PtSSe in P63mc by RPA@r2SCAN => ΔH_f -0.42 eV atom⁻¹